Simulation summary

## chd adsorbed on Mo(110) precovered with 10.7 F per nm², 1.12 nm² cell, chd: 1,3-cyclohexadiene
RPBE//rev-vdW-DF2 results
remark: the same calculation in rev-vdW-DF2 missed its lab check on clean surfaces; the layer rearranges into a higher form than its reference, and a lower one may exist; the layer has a lower arrangement that the search missed
adsorbate binding energy (negative = attractive): -0.24 eV
shift in adsorption energy vs. the clean surface (positive if weaker): 0.76 eV